First-principles data

YScAuGa (P-43m), -0.8% biaxial strain in the (001) plane / GGA-PBEsol / mass per unit volume: 8.144 g/cm3 / mean NN distance: 2.948 Å / min. Au–1NN distance: 2.933 Å / first-shell Au bond distance (max.): 3.026 Å / relative change in the (001) interplanar spacing: 1.246 %
LaAsTe<sub>3</sub> (P2<sub>1</sub>/m, No. 11), -1.5% uniaxial strain parallel to [100] / MACE-MPA-0 (machine-learned potential) (remark: doubtful: it relaxed to a cell whose proportions differ from the given one's by over 8%) / E(ε) − E(0): 1.538 meV per atom / σ<sub>uniaxial</sub> (tensile > 0): -1.081 GPa
Al<sub>6</sub>NbW (C2/m, No. 12) / revPBE (remark: doubtful: it includes the strain energy of another functional's geometry) / enthalpy of formation: -0.25 eV per atom
ordered Cd<sub>0.2</sub>Hg<sub>0.8</sub>S<sub>0.8</sub>Te<sub>0.2</sub> (R3m, No. 160) / GGA-PBE / mass per unit volume: 6.783 g/cm3 / mean NN distance: 2.614 Å / lattice parameter a: 4.322 Å / c: 53.16 Å / Hg-site bond length averaged over the 4 nearest neighbours: 2.668 Å